## pyrite-type PdAs2
isotropic Eliashberg theory in r2SCAN results
T_c obtained from the isotropic Eliashberg equations with the r²SCAN functional: 0.0 K

## Er2NiSn6 (Cmmm)
isotropic Eliashberg theory in r2SCAN results
T_c obtained from the isotropic Eliashberg equations with the r²SCAN functional: 0.0 K

## TiSn2 (Fddd)
isotropic Eliashberg theory in r2SCAN results
T_c obtained from the isotropic Eliashberg equations with the r²SCAN functional: 2.8 K

## NaAuIn2 (Cmcm)
isotropic Eliashberg theory in r2SCAN results
T_c obtained from the isotropic Eliashberg equations with the r²SCAN functional: 0.1 K

## Hf2ZrO (Cc)
isotropic Eliashberg theory in r2SCAN results
T_c obtained from the isotropic Eliashberg equations with the r²SCAN functional: 0.0 K

## Pd4SnSb3 (Imm2)
isotropic Eliashberg theory in r2SCAN results
T_c obtained from the isotropic Eliashberg equations with the r²SCAN functional: 0.5 K

## Y6N5F (C2/m)
isotropic Eliashberg theory in r2SCAN results
T_c obtained from the isotropic Eliashberg equations with the r²SCAN functional: 0.0 K

## AlB2-type VB2 (P6/mmm)
isotropic Eliashberg theory in r2SCAN results
T_c obtained from the isotropic Eliashberg equations with the r²SCAN functional: 0.0 K